DFT results

Q: What does HSE06 give for the (11-20) facet of rhombohedral SrNiCuSi (strontium nickel copper silicide) (R3m) (6.1 Å thick)?
A: The work function is 3.2 eV.

Task: estimate the r2SCAN result for the (0001) facet of C40 TaGe2 (6.7 Å thick).
Answer: work function 4.4 eV

Task: estimate the mBEEF result for the (11-20) facet of rhombohedral Hf2C (hafnium carbide) (R-3m) (6.5 Å thick).
Answer: work function 3.3 eV

Q: What does r2SCAN give for the (101) facet of tetragonal Ta2VMo3 intermetallic (P4/mmm) (9.0 Å thick)?
A: The work function is 3.8 eV.

Q: What does LDA give for the (11-20) facet of trigonal Sc3GeS2 (P-3m1) (5.6 Å thick)?
A: The work function is 3.8 eV.

Q: What does r²SCAN+SOC give for the (101) surface of YSc4Pd5 (P4/mmm) (13.0 Å film)?
A: The work function is 3.6 eV.

Q: What does PBEsol give for the (100) facet of monoclinic Co2Ge3O8 (C2/m) (14.3 Å thick)?
A: The work function is 4.8 eV.

Task: estimate the rVV10 result for a sheet of monoclinic HfTiTe4 (hafnium titanium telluride) (P2/m) (1L).
Answer: work function 5.0 eV